First-principles data

Ruddlesden-Popper Ba$_{2}$ZrO$_{4}$(001) (space group I4/mmm), 6.7 Å film
functional: MACE-MPA-0 (machine-learned potential)
surface energy: 0.59 J/m2

monoclinic Ti$_{5}$Nb(010) (space group Cm), 4.3 Å film
functional: DFT-PBE
surface energy: 1.89 J/m2

tetragonal MoCu$_{2}$Al(110) (space group P4/mmm), 5.9 Å film
functional: DFT (LDA)
remark: doubtful: it includes the strain energy of another functional's geometry
surface energy: 2.20 J/m2

SnSi4C3Ge2 (space group I-4m2), (100) surface, 3.5 Å film
functional: DFT-PBEsol
surface energy: 0.94 J/m2

trigonal PtNiAl$_{3}$(11$\bar{2}$0) (space group P3m1), 8.3 Å film
functional: SevenNet-l3i5 (machine-learned potential)
surface energy: 1.39 J/m2

PtIn2 (space group Fm-3m), (111) surface, 7.5 Å film
functional: revPBE
remark: doubtful: it includes the strain energy of another functional's geometry
surface energy: 0.59 J/m2

tetragonal Ga$_{2}$Al$_{3}$As$_{5}$(100) (space group I$\bar{4}$m2), 6.1 Å film
functional: PET-MAD-S 1.6+D3(BJ) (machine-learned potential)
surface energy: 0.96 J/m2

monoclinic Ta$_{3}$Ge$_{4}$Si$_{2}$(001) (space group C2), 6.7 Å film
functional: DFT-PBEsol
surface energy: 2.32 J/m2